compound; symmetry; system; method; remark; result
Fe5GaAl4; P4/mmm; (110) surface, 8.1 Å film; PBEsol; -; "mean nearest-neighbour (NN) spacing 2.468 Å; geometric slab thickness excluding atomic radii 6.743 Å; minimum interatomic distance 2.440 Å"
RbSnSe2S; P-1; Cl substituting for Se (5-fold site), 1 in 12; LDA; doubtful: it includes the strain energy of another functional's geometry; substitutional energy -0.47 eV
Rb3KAu2Sb2; Pm; Cs-for-Rb substitution (site 1 of 3), 1 in every 12 substituted; PET-MAD-S 1.6 (machine-learned potential); -; substitutional energy -0.01 eV
RuCo3NiAg3; P1; -; PBEsol; -; "calculated density 10.38 g cm⁻³; mean nearest-neighbour (NN) spacing 2.473 Å; lattice parameter along the a axis 4.843 Å; b-axis length 5.232 Å; c 8.958 Å; mean Co–neighbor distance (12 nearest neighbors) 2.565 Å"
stannite-type Cu2ZnSiTe4; -; Ru-for-Zn substitution, 1 in every 5 substituted; MACE-MPA-0+D3(BJ) (machine-learned potential); -; substitutional energy 1.66 eV
CoGa2; Cmcm; (001) surface, 12.1 Å film; r²SCAN+rVV10; -; specific surface energy 1.78 J/m^2
Zr3Ni4Ge4; Immm; -; MACE-MPA-0 (machine-learned potential); -; "GH 88.23 GPa; VRH Young's modulus 223.5 GPa; VRH Poisson's ratio 0.266; longitudinal sound velocity vl (polycrystalline) 5.925 km s⁻¹; polycrystalline transverse sound velocity 3.344 km s⁻¹; elastic Debye temperature θD 446.2 K"
AgAuCu2F12; C2; -; r2SCAN; -; mean atomic volume 12.0 Å^3/atom